* thallium(III) oxychloride, sheet: WC ionisation energy 7.47 eV